First-principles data

InGaZnO4 quenched into the amorphous state at 3 K ps⁻¹, O atom (bonded to 1 In, 1 Ga and 1 Zn; 3.99 Å from the defect) at an O vacancy holding one H (charge -1; as H on metal; the missing O was bonded to 2 In, 1 Ga and 1 Zn; nearest metals In at 1.3 Å, In at 2.1 Å, Ga at 2.3 Å, Zn at 2.7 Å and Ga at 3.4 Å) | r2SCAN (remark: not checked against measurements; a learned potential made the glass; metals trap two of the electrons, and in HSE06 such forms are almost never as stable as charge +1; without the cell's charged background, about 0.2 eV higher per unit of positive charge; with the core hole its sign may differ) | initial-state O 1s binding-energy shift (relative to its element's mean in the defect-free film): 0.07 eV | initial-state O 1s binding-energy shift (relative to the same atom without the defect): 0.07 eV